{"formula": "B2NP", "sg": "P4/mmm, No. 123", "xc": "PBE", "remark": "doubtful: the cell and its end members may not have kept one structure", "mixing enthalpy with respect to Fm-3m BP and Fm-3m BN [meV atom⁻¹]": 515.5}